Computed values

With transition-state theory on optB88-vdW//r2SCAN+rVV10, we obtain for tricarbonyl(trimethylenemethane)ruthenium adsorbed on a full inhibitor layer of butanal (bound by butanal → C4H7O* + ½ H2; 5.9 per nm²) on bare Mo(110) slab (cell footprint 1.54 nm²) (remark: not checked against measurements; with estimated vibrations) a 150 °C rate constant for desorption as the intact molecule, as log10(k/s⁻¹) of 11.9 and a 250 °C rate constant for desorption as the intact molecule, as log10(k/s⁻¹) of 13.0.